Ta<sub>2</sub>HfNbC<sub>2</sub> (P-1)
functional: SevenNet-l3i5 (machine-learned potential)
transverse speed of sound in a polycrystal: 2.620 km/s
elastic Debye temperature: 357.1 K

Mg<sub>2</sub>CdZnTe<sub>2</sub>Se<sub>2</sub> (Pmm2)
functional: PET-MAD-S 1.6 (machine-learned potential)
transverse speed of sound in a polycrystal: 2.001 km/s
elastic Debye temperature: 216.5 K

InAl<sub>2</sub>Ga<sub>2</sub>As<sub>5</sub> (Imm2)
functional: PET-MAD-S 1.6 (machine-learned potential)
transverse speed of sound in a polycrystal: 2.784 km/s
elastic Debye temperature: 319.9 K

SiGe3O8 (C2)
functional: r²SCAN
transverse speed of sound in a polycrystal: 2.811 km/s
elastic Debye temperature: 372.1 K